Simulation summary

crystal & symmetry & case & method & remark & result \\
\hline
tetragonal Rb2NaMnF6 & I4/mmm & (100) face, d_slab = 8.8 Å & hybrid DFT (HSE06) & - & electron affinity 3.5 eV \\
orthorhombic ordered In0.8Al0.2P0.8Sb0.2 & Imm2 & (100) face, d_slab = 8.4 Å & DFT (r2SCAN) & - & surface energy γ 0.6 J/m² \\
cubic V3Ni & Pm-3n & - & SevenNet-0 (machine-learned potential) & - & Voigt–Reuss–Hill shear modulus 42.00 GPa; aggregate Young's modulus Y (VRH) 115.8 GPa; single-crystal elastic constant C11 212.1 GPa; single-crystal elastic constant C12 131.9 GPa; single-crystal elastic constant C44 43.33 GPa; Poisson's ratio (Hill) 0.378 \\
monoclinic Ta10W & C2/m & (001) face, d_slab = 18.5 Å & hybrid DFT (HSE06) & - & DOS within ~0.2 eV of EF 0.957 states/eV per atom \\
tetragonal TiTaSn4 & I4/mcm & - & MS0 & - & DOS within ~0.4 eV of EF 0.575 states/eV per atom \\
AgCd2AlTe4 & I-42m & Bi substituting for Te, 1 in 16 & rVV10 & doubtful: it includes the strain energy of another functional's geometry & substitutional energy 1.6 eV \\
monoclinic Mg2TaN3 & C2/m & point defect Mo_Ta, 1 of 6 replaced & PBEsol+SOC & doubtful: the moment doesn't fit the electron count, so bands are partly filled on this k-mesh & net spin magnetization integrated over the cell 0.599 μB; max. atomic spin moment ms 0.359 μB; max. abs. orbital moment on a single atom 0.040 μB \\
orthorhombic Ga7PAs2Sb4 & Imm2 & neutral point defect Sb_As (site 1 of 2), 28-atom simulation cell, with respect to the elemental phases & DFT (PBEsol) & - & formation energy E_f 0.4 eV \\
Ti4MnIr & P4/mmm & - & DFT (PBEsol) & - & mean atomic volume 14 Å³/atom \\
trigonal Ba3Fe2InO9 & P-3m1 & point defect Zn_Fe, 1 of 4 replaced & r2SCAN+rVV10 & - & DOS within ~0.4 eV of EF 0.293 states/eV per atom; DOS spin polarization near EF -35.48 %; net spin magnetization integrated over the cell 10.74 μB; max. atomic spin moment ms 2.762 μB \\
ZrIrIn5 & P4/mmm & neutral Zr vacancy, 28-atom cell, from the pure elements & DFT (PBEsol) & - & formation energy E_f 0.6 eV \\
Ti2Ta & - & slab model of the (10-11) surface, thickness ~9 Å, Hf replacing the outermost Ti atoms & DFT (r2SCAN) & - & work function φ 4.3 eV \\